First-principles data

[GGA-PBEsol] scheelite-type NaO4I, biaxially strained by +1% in the (001) plane: E_strained − E_unstrained = 0.286 meV atom⁻¹, average of the two in-plane principal stresses (tension taken as positive) = 0.573 GPa